When Al₆RuNiRh₄ [I4/mmm, no. 139] is calculated with DFT-PBEsol, the cell volume per atom is 12.9 Å3/atom.

When Al₂In₂As₃Sb [Cm, no. 8] is calculated with DFT-PBEsol, the cell volume per atom is 26.8 Å3/atom.

When SrNi2Zn3 [P6/mmm] is calculated with DFT-r2SCAN, the cell volume per atom is 16.4 Å3/atom.

We ran DFT-r2SCAN on WNbSi₂C₄ [P3m1, no. 156] and found that its cell volume per atom is 11.8 Å3/atom.

We ran DFT-HSE06 on CrMgCl₆ [R-3, no. 148] and found that its cell volume per atom is 21.7 Å3/atom.

We ran DFT-r2SCAN on Cu₄Zn₅ [I4/mmm, no. 139] and found that its cell volume per atom is 12.6 Å3/atom.

When SrMg2Sn2 [I4/mmm] (-1.2% uniaxial strain along [110]) is calculated with vdW-DF-cx, the cell volume per atom is 28.0 Å3/atom.

We ran DFT-r2SCAN on Mo₂NbHf [Fm-3m, no. 225] and found that its cell volume per atom is 17.3 Å3/atom.

We ran DFT-HSE06 on In₂SeBr₄ [I4/mmm, no. 139] and found that its cell volume per atom is 36.3 Å3/atom.

When Hf2NbSi [P4/mmm] is calculated with PET-OMAD-S (machine-learned potential), the cell volume per atom is 18.2 Å3/atom.

When Ca2PtAuP2 [P-6m2] is calculated with DFT-PBEsol, the cell volume per atom is 19.9 Å3/atom.

We ran DFT-HSE06 on SnPbMg₂S₄ [P2/m, no. 10] and found that its cell volume per atom is 21.6 Å3/atom.

When BaCaAg4Si4 [Cmmm] is calculated with MACE-MPA-0 (machine-learned potential), the cell volume per atom is 21.1 Å3/atom.

We ran PET-OMat-S (machine-learned potential) on GaCuCa₂ [Fm-3m, no. 225] and found that its cell volume per atom is 23.6 Å3/atom.

We ran MS-PBEl on ZrBaAs₂ [P6₃/mmc, no. 194] and found that its cell volume per atom is 26.9 Å3/atom.

We ran r2SCAN+D3(BJ) on Y4AlGaN6 [C2/m] and found that its cell volume per atom is 12.8 Å3/atom.

When AlAg2InO4 [P-3m1] is calculated with rMS-RPBEl, the cell volume per atom is 13.2 Å3/atom.

When VRb₃Se₄ [I-43m, no. 217] is calculated with rVV10, the cell volume per atom is 34.1 Å3/atom.

We ran DFT-PBEsol on Ga₃Zn₂Sr [P6/mmm, no. 191] and found that its cell volume per atom is 19.2 Å3/atom.

We ran DFT-HSE06 on GaInNi₄Ti₆ [I4/mmm, no. 139] and found that its cell volume per atom is 14.7 Å3/atom.

We ran DFT-r2SCAN on Ga₅AsSb₄ [Cm, no. 8] and found that its cell volume per atom is 27.5 Å3/atom.

When AlInScN₃ [P3m1, no. 156] (uniaxial strain ∥ [1-100]: -2.25%) is calculated with DFT (LDA), the cell volume per atom is 10.4 Å3/atom.

We ran BEEF-vdW on Y₄O₄I₃Br [Cm, no. 8] and found that its cell volume per atom is 26.9 Å3/atom.

We ran Tersoff (force field) on GeSi2 [I41/amd] (+1.6% biaxial strain in the (001) plane) and found that its cell volume per atom is 21.2 Å3/atom.